First-principles data

| Formula | Space group | Case | Theory | Remark | Result | experimental value |
|---|---|---|---|---|---|---|
| TiO2-II | Pbcn, No. 60 | T = 600 K | DFT-r2SCAN | - | κ_L along a 4.2 W/mK; κ_ph ∥ b 3.1 W/mK; lattice thermal conductivity along the c axis 5.0 W/mK | - |
| SrAl2O4 | Ama2, No. 40 | - | DFT-r2SCAN | has imaginary modes | optical permittivity ε_opt 2.75; RI 1.66; optical birefringence 0.007; sub-bandgap reflectance 0.061; α_el 8.49 Å³ per formula unit; maximum polar LO phonon wavenumber 949 1/cm | SrAl2O4 (P21): refractive index = 1.649 (at 589 nm, least principal value) |
| YPdAs | Pnma | electrons | r²SCAN + SOC | The undoped crystal's own electrons and holes change the coefficient by 10 μV/K or more up to 10¹⁹ per cm³ at 300 K, up to 10²⁰ at 600 K and up to 10²⁰ at 900 K, and the second set's often at heavier doping and lower temperature too. Those values hang on the gap, and on giving electrons and holes the same relaxation time. r2SCAN can close a real gap. HSE06 gives these bands a gap of 0.02 eV | (S²σ/τ)_max at room temperature subject to abs(S) ≥ 100 μV/K 18 ×10¹⁰ W/(m K² s) | - |
| Sc3InS6 | R3, No. 146 | - | DFT-r2SCAN | - | centroid of the Sc-projected phonon DOS 203 1/cm; centroid of the In-projected phonon DOS 110 1/cm; centroid of the S-projected phonon DOS 231 1/cm | - |